Calculated properties

r2SCAN+rVV10 predicts that a (11-2) slab of Sn3Te2Se (Cm) has a specific surface energy of 0.3 J m⁻².

Boltzmann equation in PET-MAD, on a structure that the potential relaxed and DFT didn't predicts that Mg7ZnO8 (Fm-3m) (temperature: 300) has an average κL at 300 K (MLIP, BTE) of 19.89 W/mK, a κL along the highest-κL direction (BTE, MLIP, 300 K) of 19.89 W/mK, a MLIP-BTE phonon thermal conductivity at 300 K, minimised over all directions of 19.89 W/mK, an anisotropy factor κ_lat(max)/κ_lat(min) at T = 300 K from the BTE with MLIP force constants of 1.00, an isotopically pure mean κL at 300 K (MLIP, BTE) of 21.12 W/mK and a MLIP-predicted mean relative line width of the phonon modes at 300 K from the Peierls-Boltzmann equation of 1.09 %.